Calculated properties

isolated Ni⁰–Y⁰ atom pair, lowest electronic state found, relative to the separated-atom limit; scalar-relativistic Hartree-Fock (remark: not checked against measurements); interaction energy at a separation of 0.6 Å: 984.2 eV; interaction energy at a separation of 0.7 Å: 541.6 eV; interaction energy at a separation of 0.8 Å: 302.3 eV; interaction energy at a separation of 0.9 Å: 176.7 eV; interaction energy at a separation of 1 Å: 107.4 eV; interaction energy at a separation of 1.1 Å: 67.06 eV
reaction Cu(hfac)2(g) + 4 [AlH(CH3)2]2(g) → CuAl2(s) + 2 Al(hfac)(CH3)2(g) + 4 Al(CH3)3(g) + 4 H2(g), hfac: hexafluoroacetylacetonate; r²SCAN+rVV10//rev-vdW-DF2 (remark: this method missed its lab check, putting depositions too far uphill); reaction energy without zero-point or thermal corrections: -2.42 eV; ΔG_rxn (200 °C, each gas at 1 bar): -5.99 eV; ΔG_rxn (300 °C, each gas at 1 bar): -6.68 eV; ΔG_rxn (400 °C, each gas at 1 bar): -7.37 eV
isolated slab with 5 metal-atom layers built from bulk Fm-3m ZrO2 in the (111) orientation, surface loading of 4 H2O for every 45 Å² of each face; r²SCAN+rVV10 (remark: not checked against measurements; the film left that phase as it relaxed, and what it became depends on the search; sensitive to the arrangement of H; the k-mesh can miss a band edge); energy from the valence band maximum to the vacuum level (average of both surfaces): 6.01 eV; mean electron affinity of the two faces: 1.25 eV; computed energy band gap (counting any surface states): 4.76 eV
SiO2 on the polar faces of Al0.25Ga0.75N, Si atom (bonded to 4 O at 1.59 to 1.64 Å; 6.0 Å into the amorphous SiO2 from the interface at the N face (000-1) of Al0.25Ga0.75N) in a stack; r²SCAN ΔSCF on HSE06 geometries (remark: atoms' shifts narrowly missed their lab check; one small model of the interface; the frozen core made Si's shifts 12% too large in test molecules); ΔBE(Si 2p) vs. the amorphous SiO2 interior mean: -0.14 eV
P21/c-phase Hf0.5Zr0.5O2 with 3.12% of cation sites La, 3.12% of cation sites Y and 1.56% of O sites vacant to compensate charge, no applied stress, one SQS realization with cell contents Hf15Zr15LaYO63; r2SCAN meta-GGA; mean static relative permittivity at constant strain: 19.3; minimum principal value of the static relative permittivity tensor at fixed strain: 16.3; middle principal static relative permittivity at fixed strain: 20.3; maximum principal value of the clamped static dielectric tensor (constant strain): 21.3
amorphous indium-zinc oxide (1:3 In:Zn), O atom (bonded to 1 In and 3 Zn; to 2 In and 3 Zn without the defect; 3.56 Å from the defect) at interstitial H (charge -1; as a hydroxyl; nearest metals In at 2.3 Å, Zn at 2.4 Å, Zn at 2.6 Å, In at 2.7 Å and Zn at 2.7 Å); LAK on r²SCAN geometries (remark: such values missed their lab check; a learned potential made the glass; it may ionize in a larger cell; metals trap two of the electrons, and in HSE06 such forms are almost never as stable as charge +1); oxygen-17 quadrupolar coupling C_Q: 0.87 MHz
3C-SiC (F-43m), Al interstitial, chemical potentials referenced to the elemental phases; rev-vdW-DF2 with HSE06 band edges (remark: a lower state may be missing; an unsure finite-size correction; not checked against measurements); midgap formation energy: 4.67 eV; lowest-formation-energy charge state at midgap: 3 e
silicon-rich hydrogenated amorphous silicon nitride (SiN:H) with 13% H (modelled as Si52N56H16), reaction Si-H + H2O → Si-OH + H2 of one molecule with one Si-H bond, at one 1.49 Å bond picked for a low transition state, with the attacked Si bonded to 1 H, 2 N and 1 Si, and the leaving H to 1 Si; r²SCAN+rVV10 (remark: barely checked against measurements; the glass is a bond-switching model; probably about 0.2 eV too low, to judge by coupled cluster on molecules); transition-state energy relative to the gas-phase molecule and pristine glass: 0.64 eV; transition-state energy above the molecule's lowest state beside the bond: 0.67 eV
InGaZnO4 (amorphous, low density, 5.53 g/cm³), O atom (bonded to 2 In and 1 Zn; 3.81 Å from the defect) at an O vacancy holding one H (charge -1; as H on metal; the missing O was bonded to 2 In, 1 Ga and 1 Zn; nearest metals Zn at 1.6 Å, In at 2.0 Å, In at 2.7 Å, Ga at 3.3 Å and Zn at 3.4 Å); r2SCAN meta-GGA (remark: such values missed their lab check; a learned potential made the glass; metals trap two of the electrons, and in HSE06 such forms are almost never as stable as charge +1; includes a lasting rearrangement of the glass); oxygen-17 quadrupolar coupling C_Q: 4.38 MHz; quadrupolar asymmetry parameter ηQ: 0.48
interstitial Cl in amorphous In-Ga-Zn oxide (In:Ga:Zn = 1:3:6), at a site where it rests at charge -1 as a chloride ion, with Cl bonded to Ga at 2.49 Å, Zn at 2.53 Å, Zn at 2.70 Å, Fermi level at the conduction band minimum, against ½Cl2; HSE06 hybrid DFT (remark: a learned potential made the glass; not checked against measurements; one site in one model); defect formation energy E^f[X^q] for q = -1: -0.96 eV
amorphous indium-zinc oxide (1:1 In:Zn), Zn atom (bonded to 4 O; 3.43 Å from the defect) at interstitial H (charge -1; as a hydroxyl; nearest metals Zn at 2.4 Å, Zn at 2.4 Å, Zn at 2.5 Å, In at 2.7 Å and In at 3.0 Å); HSE06 on r²SCAN geometries (remark: such values missed their lab check; a learned potential made the glass; it may ionize in a larger cell; metals trap two of the electrons, and in HSE06 such forms are almost never as stable as charge +1); C_Q(⁶⁷Zn): 32.0 MHz
intermediate minimum on the potential energy surface for the gas-phase ligand exchange AlF3 + Al(C2H5)3 → Al(C2H5)F2 + Al(C2H5)2F, on the singlet surface, new bonds made with the old ones still present; ωB97X-D3(BJ); Al-F bond length (bond that breaks during the reaction): 1.79 Å; Mayer bond order of the reaction's scissile Al–F bond: 0.63; Al-C bond length (bond that breaks during the reaction): 2.22 Å; Mayer bond order of the reaction's scissile Al–C bond: 0.51; Al-C bond distance (bond that forms during the reaction): 2.04 Å; bond order (Mayer) of the Al–C bond formed on going from reactants to products: 0.72